When an O atom (bonded to 1 In and 3 Zn; 3.07 Å from the defect) at an O vacancy (charge +2; the missing O was bonded to 1 In and 2 Zn; nearest metals In at 2.1 Å, Zn at 2.3 Å, Zn at 2.4 Å, Zn at 3.1 Å and Zn at 3.1 Å) in amorphous oxide of In and Zn in the atomic ratio 1:5 is calculated with LAK on r²SCAN geometries (remark: such values missed their lab check; a learned potential made the glass), the quadrupole coupling C_Q of ¹⁷O is 3.94 MHz.
When the gas-phase dissociative electron attachment e⁻ + Zr(OMe)4(SMe2) → Zr(OMe)3(SMe2) + OCH3⁻ is calculated with ωB97M-V//ωB97X-D3(BJ) (remark: not checked against measurements), the thermochemical threshold energy at 0 K is 3.35 eV.
When an O atom (bonded to 1 In and 2 Ga; 2.57 Å from the defect) at interstitial H (charge -1; as H on metal; nearest metals In at 1.9 Å, In at 2.0 Å, Ga at 2.7 Å, In at 3.1 Å and Zn at 3.2 Å) in amorphous In-Ga-Zn oxide (In:Ga:Zn = 2:3:1) is calculated with LAK on r²SCAN geometries (remark: such values missed their lab check; a learned potential made the glass; usually not the lowest form at this charge; includes a lasting rearrangement of the glass), the quadrupole coupling C_Q of ¹⁷O is 4.86 MHz.
We ran r²SCAN+rVV10 on r²SCAN geometries on cleavage on the (11-22) plane of Ru (P63/mmc) (cut between atomic planes 1.14 Å apart) (remark: not checked against measurements) and found that its relaxed work of separation (both faces together, in the 1×1 cell) is 7.65 J/m², its rigid work of separation (both faces together, unrelaxed) is 8.00 J/m² and its peak traction (in rigid separation, estimated at r2SCAN's peak opening) is 46.5 GPa.
When F_i near the a-HfO2/a-InGaZn4O7 interface (1.9 Å into the amorphous HfO2 from interface 1, bonded to 3 Hf at charge +1, bonded to 4 Hf at charge -1, Fermi level at the VBM of amorphous InGaZn4O7, against F2 molecules) is calculated with HISS (remark: one site in one model; includes a wider rearrangement of the stack; the defect moves or rebonds away from this site; not checked against measurements), the formation energy (charge +1) is -3.69 eV.
When one Ar atom in a-TiSi2O6 (most favorable site in one cell, center to nearest glass atom 2.72 Å before insertion, shortest contact after insertion 2.95 Å for Ar–O) is calculated with rev-vdW-DF2 on r²SCAN+rVV10 geometries (remark: not checked against measurements; a learned potential made the glass; bonds of the glass change; counted from a lower form of the glass), the solution energy (from the free gas, negative if bound) is 0.06 eV.
When the etch step *In + *AsH2 + HF(g) → *In-F + AsH3(g) (HF turning AsH2 into AsH3; once the site has reacted with 2 HF) on (110) face of InAs with no preadsorbed species (cell area 1.57 nm²) is calculated with HSE06-D3(BJ)//r²SCAN+rVV10 (remark: its k-points omit Γ, so the gap may be too wide), the calculated gap of the thin slab with its surface states (before the step) is 2.07 eV, the highest occupied level of the slab (before the step, relative to vacuum) is -5.63 eV, the lowest unoccupied level of the slab (before the step, relative to vacuum) is -3.56 eV, the calculated gap of the thin slab with its surface states (after the step, with any gaseous product gone) is 1.98 eV, the highest occupied level of the slab (after the step, with any gaseous product gone, relative to vacuum) is -5.93 eV and the lowest unoccupied level of the slab (after the step, with any gaseous product gone, relative to vacuum) is -3.94 eV.
When a shorted capacitor of tetragonal (P42/nmc) ZrO2 (100) between O-ended RuO2(100) electrodes (8 cation planes thick, clamped to the polar phase's lattice, pseudocubic indices, fourfold axis in the plane along the polar phase's long axis, rutile RuO2 strained to fit the film, single domain, planes counted from an interface, mean of both sides) is calculated with r²SCAN+rVV10 (remark: not checked against measurements; an electrode reconstructed; an interface reacted), the mean cation Bader charge in cation plane 1 is 2.66 e, the mean cation Bader charge in cation plane 2 is 2.68 e, the mean cation Bader charge in cation plane 3 is 2.68 e and the mean cation Bader charge in cation plane 4 is 2.68 e.
We ran RPBE on Mo/Al(111) surface alloy with 0.25 ML Mo in the top layer (remark: the added element's arrangement is assumed) and found that its work function is 4.04 eV.
We ran TASK on V_O near the a-SiO2/β-Ga2O3(-201) interface (site in the amorphous SiO2 film, 3.0 Å off interface 1, CN = 2 (Si)) (remark: one site in one model; shallow levels aren't counted) and found that its stable charge with the Fermi level at the VBM of β-Ga2O3 is 2 e and its stable charge with the Fermi level at the CBM of β-Ga2O3 is 0.00 e.
We ran r²SCAN+rVV10 on lithium and tantalum co-doped GaN, rocksalt phase, at 4.17% and 4.17% of the cation sites, respectively (fully relaxed Ga44Li2Ta2N48 supercell, one special quasi-random structure) and found that its effective coordination number of Ga is 5.9, its mean bond length of Ga is 2.102 Å, its effective coordination number of Ta is 5.7, its mean bond length of Ta is 2.083 Å, its effective coordination number of Li is 5.9 and its mean bond length of Li is 2.216 Å.
We ran transition-state theory with Eckart tunneling on PW6B95-D3(BJ)//ωB97X-D3(BJ) on the vapor-phase ligand metathesis of NiCl2 with SiH(CH3)3 giving NiHCl and SiCl(CH3)3 (remark: not checked against measurements) and found that its log10 of the rate constant in cm³ molecule⁻¹ s⁻¹ (100 °C, high-pressure limit) is -18.3, its log10 of the rate constant in cm³ molecule⁻¹ s⁻¹ (200 °C, high-pressure limit) is -17.3, its log10 of the rate constant in cm³ molecule⁻¹ s⁻¹ (300 °C, high-pressure limit) is -16.7 and its log10 of the rate constant in cm³ molecule⁻¹ s⁻¹ (400 °C, high-pressure limit) is -16.2.
We ran optB88-vdW//rev-vdW-DF2 on the dissociation of adsorbed cyclo[C(CH2CH3)CH(O)CHCHCH] into adsorbed EtCp and adsorbed O on the Rh(100) surface (remark: not checked against measurements) and found that its reaction energy (each species adsorbed separately) is -0.74 eV.
We ran RPBE on r²SCAN geometries on interstitial Ir diffusion in tungsten (Pm-3n) (remark: the same calculation in r2SCAN missed its lab check) and found that its energy of the highest saddle above the substitutional guest is 7.51 eV.
When Ta_Hf–Ca_Hf in monoclinic hafnia (charge -1, atom: Ca with 7 O at 2.20 to 2.40 Å, part of the defect) is calculated with HSE06 ΔSCF on r²SCAN geometries (remark: such values missed their lab check, which had only other elements), the core-level Ca 2p binding-energy shift (relative to Ca on Hf's site at charge -2) is 0.34 eV.
When a Zn atom (bonded to 3 O; to 4 O without the defect; 1.77 Å from the defect) at an O vacancy with one H 3.5 Å away (charge -1; as H on metal; the missing O was bonded to 2 In and 1 Zn; the metals nearest to the vacant site are In at 1.6 Å, Zn at 1.7 Å, Zn at 1.8 Å, In at 3.6 Å and Zn at 4.0 Å) in amorphous In-Ga-Zn oxide (In:Ga:Zn = 2:1:2) is calculated with HSE06 on r²SCAN geometries (remark: such values missed their lab check; a learned potential made the glass; metals trap two of the electrons, and in HSE06 such forms are almost never as stable as charge +1), the quadrupole coupling C_Q of ⁶⁷Zn is 11.0 MHz.